Calculated properties

amorphous InGaZnO4 surface with OH at an areal density of 6.9 nm⁻², surface Ga atom (bonded to 4 O, and to S of the adsorbate; 2.4 Å below the adsorbate-free surface's top heavy atom) beside intact adsorbed EtSH, coverage 0.86 per nm²; r2SCAN ΔSCF on r2SCAN+rVV10 geometries (remark: its lab check passed, but had no case like this; one small patch, and a learned potential made the glass; the surface is metastable, as it has a lower form); Ga 2p3/2 CLS relative to the substrate component: 0.46 eV; Ga 2p3/2 BE shift from the substrate line (initial-state part only): 0.40 eV; final-state component of the Ga 2p3/2 CLS (referenced to the substrate line): 0.06 eV